Task: estimate the r²SCAN+rVV10 result for a rearranged hexagonal La2O3(0001) surface, hydroxylated with OH groups, with 0.8 F/nm² substituted one-for-one for OH (1.20 nm² supercell).
Answer: N_broken (back bonds, per cell) 0.0

Task: estimate the LAK on r²SCAN geometries result for a Ga atom (bonded to 4 O; 2.40 Å from the defect) at interstitial H (charge +1; as a hydroxyl; nearest metals Ga at 2.4 Å, Zn at 2.4 Å, Zn at 2.6 Å, Ga at 3.2 Å and Zn at 3.4 Å) in amorphous oxide with a metal composition of In:Ga:Zn = 1:3:6 (remark: such values missed their lab check; a learned potential made the glass; the sign means little, as η is near 1).
Answer: ⁷¹Ga quadrupole coupling constant (C_Q) 29.6 MHz

Q: What does r²SCAN-D4/SMD//B3LYP-D4 give for the aqueous hydrolysis of the Si-N bond of Si(NH2)2(OH)-NHSiH3 (Si3N4 cluster model) assisted by ethylenediamine (EDA) (3 added explicit waters, c(etchant) = 1 mol/L, along the associative path) (remark: this method missed its lab check; ωB97M-V's Si-N barriers are far below those from measured etch rates)?
A: The Gibbs energy of activation at 25 °C taken as the largest increase from the reactants or any preceding minimum is 47.5 kJ mol⁻¹ and the log₁₀(k_TST/s⁻¹) per bond (25 °C, [etchant] = 1 M) is 4.5.

Task: estimate the r²SCAN+rVV10 result for the reaction La* + THF(g) → La(THF)* at a top La atom (originally bonded to 9 F) on (0001) LaF3 surface (1.33 nm² supercell) (remark: not checked against measurements).
Answer: energy change on ligand uptake -0.95 eV

Q: What does DD-PBE0 give for the Cl_O defect in a-In-Ga-O (In/Ga = 3/1) (at the oxygen site bound to gallium at 1.81 and 1.99 Å and to indium at 2.10 Å before defect formation) (remark: a learned potential made the glass; not checked against measurements; one site in one model)?
A: The reaction energy for filling the oxygen vacancy with ½Cl2 (charge state 0 → +1, Fermi level at the CBM, negative if favorable) is -0.78 eV and the reaction energy for filling the oxygen vacancy with ½Cl2 (charge state +2 → +1, Fermi level at the CBM, negative if favorable) is -1.00 eV.

Task: estimate the GGA-PBEsol result for a SrTiO3–CaTiO3 perovskite superlattice with (001) orientation (1 and 1 cation planes in turn, stress-free, space group Pmc21, pseudocubic axes a ≤ b) (remark: not checked against measurements; omits the quantum motion that keeps real SrTiO3 non-polar).
Answer: mean polar off-centring of titanium along the a axis 0.070 Å, average polar shift of Ti in the b direction 0.070 Å and mean Ti polar displacement ⟨u_c⟩ 0.000 Å

Task: estimate the r²SCAN + SOC + Boltzmann transport with a constant mean free path result for Hg3Tl (Pm-3m) (r2SCAN structure) (remark: not checked against measurements).
Answer: transverse Lorentz-force magnetoresistance Δρ/ρ (mean over three axes, B × MFP = 100 T nm) 1.4 %, transverse Lorentz-force magnetoresistance Δρ/ρ (mean over three axes, B × MFP = 1000 T nm) 28 %, longitudinal orbital magnetoresistance Δρ/ρ at Bℓ = 100 T nm, averaged over three axes 1.0 % and longitudinal orbital magnetoresistance Δρ/ρ at Bℓ = 1000 T nm, averaged over three axes 15 %

Task: estimate the PBEsol ΔSCF on r²SCAN+rVV10 geometries result for an S atom (in CH3O3S; bonded to 3 O and C) of reacted MeSO3H (split into CH3O3S (on Hf) and H (on O)) on amorphous HfO2 with 6.7 OH per nm² (coverage 0.84 per nm²) (remark: its lab check passed, but had no case like this; one small patch, and a learned potential made the glass; other products may be lower).
Answer: S 2p3/2 binding energy (referenced to the vacuum level of the adsorbate-free surface, calibrated to one measured line) 172.39 eV

Q: What does PBE0-D3(BJ) give for the gas-phase reaction Y(OtBu)3 + H2O → Y(OH)(OtBu)2 + tBuOH?
A: The magnitude of the imaginary frequency at the transition state is 831 cm^-1, the internuclear distance of the partially broken O-H bond in the activated complex is 1.192 Å, the internuclear distance of the partially broken Y-O bond in the activated complex is 2.227 Å, the r‡(O···H), forming is 1.240 Å and the r‡(Y···O), forming is 2.278 Å.

Task: estimate the r²SCAN+rVV10 result for monoclinic (P21/c) Hf0.5Zr0.5O2 with uncompensated vacancies on 3.12% of the O sites (clamped to the polar phase's (001) plane at 0% biaxial strain, in its own lowest orientation, one quasi-random Hf16Zr16O62 cell).
Answer: volumetric mass density 8.037 g cm⁻³ and effective polar phonon frequency ω_eff 352 cm^-1

Q: What does r²SCAN ΔSCF on r²SCAN+rVV10 geometries give for a Cl atom (bonded to 3 Ru of the surface) of reacted SOCl2 (split into OS (on Ru) and 2 × Cl (on Ru)) on Ru(0001)-(2×2) with 0.25 ML of O in hcp sites (adsorbate coverage of 0.99 per nm²) (remark: not checked against measurements; other products may be lower)?
A: The ΔE_B(Cl 2p3/2) relative to S-bonded Cl in SOCl2 gas with the surface's pre-adsorption work function added is -2.81 eV, the initial-state Cl 2p3/2 chemical shift referenced to S-bonded Cl in the free SOCl2 molecule, after adding the surface's pre-adsorption work function is 0.22 eV and the Cl 2p3/2 final-state shift (screening part only) vs. S-bonded Cl in SOCl2(g), after adding the adsorbate-free surface work function is -3.03 eV.

Task: estimate the transition-state theory on r²SCAN+rVV10 result for the etch step (*O)3SiCl + HCl(g) + H2O(g) → (*O)2SiCl2 + *OH + H2O(g) (HCl breaking the Si-O back bond, with H2O as the proton's relay) on amorphous SiO2 slab terminated with OH at an areal density of 4.1 nm⁻² (at the silicon atom originally bound to oxygen at 1.60, 1.62 and 1.64 Å and to chlorine at 2.04 Å, with the 1.64 Å bond being cleaved, 1.45 nm² slab model) (remark: this method missed its lab check on barriers; one patch of a glass that a learned potential made; one site of one small amorphous model; the reference surface relaxed to a lower form; the surface is metastable, as it has a lower form).
Answer: base-10 logarithm of the first-order rate constant in s⁻¹ for reaction of the adsorbed reactant at 25 °C -7.9, base-10 logarithm of the first-order rate constant in s⁻¹ for reaction of the adsorbed reactant at 250 °C 0.4 and base-10 logarithm of the first-order rate constant in s⁻¹ for reaction of the adsorbed reactant at 600 °C 4.8

Task: estimate the rev-vdW-DF2//r²SCAN+rVV10 result for the etch step *ReF5 + *F → ReF6(g) (the Re is an adatom, and takes F from the terrace) on Re(0001) with a terrace F coverage of 3.8 nm⁻² (1.05 nm² supercell) (remark: not checked against measurements; the open-shell product is less sure).
Answer: reaction energy to the separated products 2.79 eV

Task: estimate the ωB97X-D3(BJ) result for gaseous Ni(CO)2(N2)⁻ (doublet, anion of: dicarbonyl(dinitrogen)nickel).
Answer: ZPE 0.625 eV, lowest harmonic wavenumber ν̃_min 66 cm^-1 and highest harmonic vibrational frequency 2164 cm^-1

Task: estimate the r²SCAN+rVV10 on rescaled r²SCAN geometries result for N bound to the Ti vacancy in AlTi (No. 123) (remark: not checked against measurements; run without spin, though r2SCAN would give the crystal moments; a site further from the vacancy may bind it more).
Answer: log₁₀(N_vac/N_host) for a trapped N fraction of 0.5 at T = 100 °C -1.4, log₁₀(N_vac/N_host) for a trapped N fraction of 0.5 at T = 400 °C -1.2 and log₁₀(N_vac/N_host) for a trapped N fraction of 0.5 at T = 800 °C -1.1

Q: What does r²SCAN ΔSCF give for an O atom (of a hydroxyl; neighbours Ga at 2.01 Å (which has 4 O), Zn at 2.09 Å (5 O), In at 2.23 Å (5 O); H at 0.975 Å; 0.98 Å from the defect) at an O vacancy holding two H (charge +2; as one H on metal and a hydroxyl; the missing O was bonded to 2 In, 1 Ga and 1 Zn; nearest metals Ga at 1.7 Å, Zn at 2.2 Å, In at 2.3 Å, In at 2.3 Å and In at 3.7 Å) in amorphous InGaZnO4 (cooled at 270 K/ps) (remark: a learned potential made the glass; without the cell's charged background, about 0.2 eV higher per unit of positive charge)?
A: The O 1s BE shift vs. mean O BE of the defect-free film is 1.69 eV.

Q: What does PBEsol on rescaled r²SCAN geometries give for a free-standing 0.49 nm diameter [110] nanowire of CuAl2 (I4/mcm) (11 atoms per repeat, as Al7Cu4) (remark: partly reconstructed from the ideal cut)?
A: The electronic density of states at the Fermi energy, N(E_F) is 0.411 states/(eV atom).

Task: estimate the r²SCAN+rVV10 result for one Cr atom on suspended single-layer 1T-SnS2 with a closest-spaced pair of V_S, one per face (where the atom settles on the sheet) (remark: this method missed its lab check).
Answer: perpendicular distance from the mid-plane of the sheet 1.09 Å

Q: What does transition-state theory on r²SCAN+rVV10 give for the reaction SiH3Cl(g) → SiH3* + Cl* (dissociative adsorption; SiH3 goes to the Ge atom and Cl to the Si atom) at the two atoms of one dimer (bare Si and bare Ge) on otherwise H-covered Si(001)-2×1 (2.36 nm² cell) (remark: this method missed its lab check on barriers)?
A: The log10 r (r in s⁻¹ per free site), from the gas phase at 1 Torr and 400 °C is 2.9, the log10 r (r in s⁻¹ per free site), from the gas phase at 1 Torr and 600 °C is 2.7, the log10 r (r in s⁻¹ per free site), from the gas phase at 1 Torr and 800 °C is 2.6, the log10 r (r in s⁻¹ per free site), from the gas phase at 1 Torr and 1000 °C is 2.6, the log₁₀ of the first-order rate constant for reaction from the adsorbed state, in s⁻¹, at 400 °C is 10.4 and the log₁₀ of the first-order rate constant for reaction from the adsorbed state, in s⁻¹, at 600 °C is 10.7.

Task: estimate the optB88-vdW//r²SCAN+rVV10 result for Mo(CO)6 adsorbed on a full inhibitor layer of thiophene (bound by thiophene → C4H4S*; 2.7 per nm²), less one molecule per cell, on clean W(110) (surface cell area 1.48 nm²) (remark: not checked against measurements).
Answer: energy change on adsorption of the intact molecule (negative if bound) -0.67 eV

Task: estimate the r²SCAN result for an O atom (bonded to 1 In and 3 Zn; 3.90 Å from the defect) at interstitial H (charge +1; as a hydroxyl; nearest metals Zn at 2.4 Å, Zn at 2.5 Å, Zn at 2.6 Å, In at 2.7 Å and Zn at 2.8 Å) in amorphous In-Zn oxide (In:Zn = 1:3) (remark: not checked against measurements; a learned potential made the glass; includes a lasting rearrangement of the glass; without the cell's charged background, about 0.2 eV higher per unit of positive charge; with the core hole its sign may differ).
Answer: initial-state O 1s core-level binding energy shift relative to the O average in the defect-free film 0.25 eV and initial-state O 1s core-level binding energy shift relative to the same atom in the defect-free structure -0.04 eV

Task: estimate the rev-vdW-DF2 result for the surface-bound O atom on the Si-terminated CoSi2(111) slab (weakest-bound O at 4.0 atoms/nm² (2/cell), most stable site, others still adsorbed).
Answer: maximum host-atom displacement induced by all O atoms in the cell 0.72 Å and energy cost of the host-lattice distortion caused by all O atoms in the cell together 1.21 eV

Q: What does r²SCAN give for C interstitial at the asymmetric Σ75 (3 -4 0)/(2 -11 10) grain boundary in bcc Mo (52.2°) (140 sites prescreened with a machine-learned potential, this one at rank 11 from the most stable, 0.67 solute atoms per square nanometre) (remark: not checked against measurements)?
A: The solute segregation energy with respect to the most stable solute site in bulk Mo (negative for attraction) is -1.65 eV.

Task: estimate the r²SCAN-D4//ωB97X-D3(BJ) result for the polar dissociation of an isolated CFClI molecule to CFI⁺ and Cl⁻ by electron impact (remark: not checked against measurements).
Answer: thermodynamic threshold (T = 0 K) 8.46 eV

Task: estimate the RPBE-D3//r²SCAN+rVV10 result for AlCl3 adsorbed on GaN(10-10) with one NH2 on each top Ga and one H on each top N (molecular adsorbate, areal density 1.01 nm⁻²) (remark: not checked against measurements; counts from the monomer, though the vapour can be largely dimers).
Answer: energy of adsorption, negative when adsorption is favorable -2.52 eV

Task: estimate the r²SCAN result for polar orthorhombic Hf0.5Zr0.5O2 (space group Pca2_1) with 6.25% of the cations replaced by Sc and 3.12% of the anions replaced by F (σ = 0, Hf15Zr15Sc2O62F2 SQS (one configuration), homogeneous P reversal through Pbcm, O anions traversing the metal planes) (remark: the same calculation in r2SCAN+rVV10 missed its lab check; real films switch at far lower fields).
Answer: E_c (intrinsic, max. path slope, forward) 15.8 MV/cm and theoretical intrinsic coercivity from the steepest slope of the polarization-reversal path, backward 15.7 MV/cm

Q: What does LDA give for polar orthorhombic ZrO2 (space group Pca2_1) with 12.5% of the cations replaced by In and 12.5% by Nb (cell and ions relaxed to zero stress, single Zr24In4Nb4O64 SQS cell) (remark: not checked against measurements)?
A: The cell length a is 5.212 Å, the lattice parameter b is 4.999 Å and the c-axis length is 5.028 Å.

Task: estimate the r²SCAN+rVV10 result for non-polar orthorhombic (Pbcn) HfO2 with Ca on 3.12% of the cation sites, compensating vacancies on 1.56% of the O sites and uncompensated vacancies on 1.56% of the O sites (cell and ions relaxed to zero stress, single Hf31CaO62 SQS cell) (remark: not checked against measurements).
Answer: relative energy with respect to the ferroelectric Pca2_1 phase 91.7 meV per formula unit

Task: estimate the harmonic transition-state theory on rev-vdW-DF2 result for the reaction NHNH* → 2 NH* on N-terminated ε-TaN(10-11) (remark: this method missed its lab check on barriers).
Answer: log10 of the forward rate coefficient in s⁻¹ at 200 °C 4.6, log10 of the forward rate coefficient in s⁻¹ at 300 °C 6.2, log10 of the forward rate coefficient in s⁻¹ at 400 °C 7.3, log10(k_rev/s⁻¹) at 300 °C, per site at unit coverages -12.4 and log10 of the reaction probability per incident gas molecule at 300 °C 0.0

Task: estimate the RPBE ΔSCF on r²SCAN+rVV10 geometries result for a Si atom (bonded to 3 H and N, and to 2 Ni of the surface) of intact adsorbed trisilylamine on bare, unpassivated NiSi(010) (space group No. 62, Pnma setting, b shortest) (adsorbate coverage of 0.89 per nm²) (remark: its lab check passed, but had no case like this; the thin slab distorts; the surface is metastable, as it has a lower form; partly dissociated, with a bond stretched by over 18%; at best metastable, as a reacted form is lower).
Answer: Si 2p3/2 BE (vs. E_F, one-point calibration to experiment) 101.07 eV and ΔBE(Si 2p3/2) vs. the substrate peak 1.39 eV

Task: estimate the r²SCAN+rVV10 result for isolated Cu atom on defective free-standing ML GaS (one V_S, upper face) (remark: not checked against measurements; a trap on the path costs more to leave; from below, a trap on the path costs more to leave; leaving the opening costs more).
Answer: through-sheet diffusion barrier from above, starting at the landing site 1.54 eV and through-layer migration barrier for an atom landing on the lower face, relative to its landing site 0.50 eV

Task: estimate the ωB97M-V//ωB97X-D3(BJ) result for the gas-phase dissociation NbO2F⁺ → NbOF + O⁺ (remark: not checked against measurements).
Answer: dissociation energy (T = 0 K) 9.72 eV